- trigonal Ti4Al2CN (P-3m1): GGA-PBEsol cell volume per atom 13.3 Å³/atom
- rhombohedral YBiCr2O6 (R3): BLYP maximum local spin moment 2.801 μ_B
- trigonal LuCuNI (P3m1): GGA-PBEsol (remark: doubtful) average high-frequency dielectric constant 8.732
- trigonal ZnHgS2 (P3m1): optB88-vdW elastic constant C13 43.61 GPa, elastic constant C33 117.0 GPa, elastic constant C44 17.76 GPa, Poisson's ratio νH in the Hill approximation 0.352, vL (polycrystal) 3.900 km/s, S-wave velocity of the polycrystalline material 1.864 km/s
- BaSrHf2S6 (P-6m2): GGA-PBE heat of formation -1.73 eV atom⁻¹
- monoclinic antimony tribromide (C2/m), under uniaxial strain of -2.4% in the [100] direction, other dimensions fixed: PBE+D3(BJ) strain-induced change in total energy 1.814 meV/atom, σ_uniaxial (tensile > 0) -0.655 GPa
- orthorhombic Pb3SeO6 (Cmcm): r2SCAN+rVV10 theoretical band gap Eg 2.43 eV
- triclinic CoAg4 (P-1): SevenNet-0 (machine-learned potential) cell volume per atom 16.8 Å³/atom